crystal & system & method & average κ$_L$ at 300 K (HSE06, BTE) [W/m-K] & HSE06 Boltzmann-transport lattice thermal conductivity κ$_l$ along the poorest-conducting direction at 300 K [W/m-K] & max-to-min anisotropy ratio of the phonon thermal conductivity at 300 K from HSE06 BTE calculations & phonon ⟨Γ/ω⟩ at 300 K (HSE06, BTE) [%] & off-diagonal fraction κ$_{OD}$/κ$_L$ at 300 K from phonon Boltzmann transport at the HSE06 level [%] \\
\hline
wurtz-stannite Ag$_2$CdGeS$_4$ & temperature: 300 & Boltzmann equation in the hybrid HSE06 & 1.17 & 0.99 & 1.31 & 4.30 & 10.00 \\